compound, symmetry, case, theory, remark, oxygen-17 hyperfine interaction tensor eigenvalue closest to zero [MHz], ¹⁷O A-tensor eigenvalue of intermediate magnitude [MHz], oxygen-17 hyperfine interaction tensor eigenvalue farthest from zero [MHz], core-polarization contribution to the ¹⁷O isotropic hyperfine coupling constant [MHz]
theta-Al2O3, -, "vacancy-Ga pair (Vac_O–Ga_Al), charge -1, spin 1/2, on the Al site with 4 O at a mean 1.77 Å and the O site with 3 Al at a mean 1.79 Å, about C1 symmetry, nucleus: O with 3 Al at 1.88 to 1.94 Å and 1 Ga at 1.99 Å, 4.54 Å from the atom with the most spin", HSE06 hybrid DFT, -, -60.0, -60.2, -79.6, 4.21
alpha-quartz O2Si, -, "Cu-Hf pair (Cu_i–Hf_Si), charge 0, spin 1/2, about C1 symmetry, nucleus: O with 1 Si at 1.59 Å and 1 Hf at 1.98 Å, 2.56 Å from the atom with the most spin", HSE06 hybrid DFT, this charge is never the stable one, -30.3, -31.0, -73.8, 11.3
monoclinic HfO2, P21/c, "N-Ti pair (N_i–Ti_Hf), charge 0, spin 1/2, about C1 symmetry, nucleus: O with 1 Ti at 1.94 Å and 2 Hf at 2.05 to 2.11 Å, 2.94 Å from the atom with the most spin", HSE06 hybrid DFT, this charge is never the stable one, -2.35, -3.03, -11.4, 2.12
HfO4Si, I41/amd, "F-Al pair (F_O–Al_Si), charge -1, spin 1/2, about Cs symmetry, nucleus: O with 1 Si at 1.63 Å and 2 Hf at 2.11 to 2.25 Å, 4.35 Å from the atom with the most spin, mean of 2 alike", HSE06 hybrid DFT, this charge is never the stable one, -2.28, -2.36, -2.78, -0.03
HfZrO4, Pc, "Mn on Hf's site, polar orthorhombic phase, Hf and Zr in alternate (001) planes, charge -2, spin 5/2, about C1 symmetry, nucleus: O with 1 Zr at 2.04 Å, 1 Hf at 2.06 Å and 1 Mn at 2.09 Å, 2.09 Å from the atom with the most spin", HSE06 hybrid DFT, -, -5.35, -5.63, -8.14, 0.54
beta-Ga2O3, C2/m, "Mg-Mg pair (Mg_Ga–Mg_Ga), charge 0, spin 1, on the Ga site with 4 O at a mean 1.84 Å and the Ga site with 6 O at a mean 2.00 Å, about C1 symmetry, nucleus: O with 1 Ga at 1.88 Å and 2 Mg at 1.97 to 2.08 Å, with the most spin", HSE06 hybrid DFT, -, 31.7, 32.9, -149, 51.3
wurtzite ZnO, P63mc, "Ag on Zn's site next to interstitial Li, charge +1, spin 1/2, about Cs symmetry, nucleus: O with 3 Zn at 1.96 to 2.03 Å and 1 Ag at 2.04 Å, 2.04 Å from the atom with the most spin", HSE06 hybrid DFT, -, 6.88, 7.21, -76.4, 23.6
MgO, Fm-3m, "Ag on Mg's site, charge +2, spin 1/2, about D4h symmetry, nucleus: O with 5 Mg at 2.11 to 2.13 Å and 1 Ag at 2.17 Å, 2.17 Å from the atom with the most spin, mean of 2 alike", HSE06 hybrid DFT, -, -12.6, -12.6, -136, 34.6